First-principles data

| compound | symmetry | system | method | remark | result |
|---|---|---|---|---|---|
| L12 TaIr3 | Pm-3m | Pd substituting for Ir, 1 in 24 | r²SCAN+SOC | - | density of states N(E) averaged over approximately EF ± 0.4 eV 0.368 states/eV per atom |
| CsRb3Sc4S8 | R3m | - | WC | doubtful | reciprocal of the direction-averaged inverse hole effective mass 0.553 m0 |
| intermetallic Pt₇Cu₂ | No. 162 | - | HSE06 | - | density of states N(E) averaged over approximately EF ± 0.4 eV 0.684 states/eV per atom |
| La₄GeP₂Se | No. 2 | - | optPBE-vdW | - | density of states N(E) averaged over approximately EF ± 0.4 eV 0.355 states/eV per atom |
| intermetallic Ca₂IrPd₃Sn₄ | No. 115 | magnesium at the calcium position (MgCa), 1 of 8 replaced | HSE06 | - | density of states N(E) averaged over approximately EF ± 0.4 eV 0.359 states/eV per atom |
| intermetallic Sc₂PdAg | No. 225 | - | PBEsol | - | ΔEf -0.59 eV per atom |
| GeSi₃C | No. 160 | aluminum at the silicon position (AlSi) (site 3 of 6), 1 of 18 replaced | HSEsol | - | density of states N(E) averaged over approximately EF ± 0.4 eV 0.082 states/eV per atom |
| molybdenum zinc nitride Mo₃Zn₂N | No. 213 | - | r²SCAN | - | average volume per atom 12.9 Å^3/atom |
| Y5Sc4Rh4 | I4/m | (110) surface, 8.3 Å film | r²SCAN | - | density of states N(E) averaged over approximately EF ± 0.2 eV 1.170 states/eV per atom |
| Sc2MnMoO6 | R3 | - | PBEsol | doubtful | magnetic moment 0.30 μB per atom |
| intermetallic CoPt₂Ni₄ | No. 2 | - | r²SCAN | - | magnetic moment 0.81 μB per atom |
| Ba2AgO4 | I4/mmm | (001) surface, 6.4 Å film | r²SCAN | - | mean nearest-neighbour (NN) spacing 2.265 Å; film thickness t from the outermost nuclear positions 4.082 Å; min. internuclear distance 2.041 Å |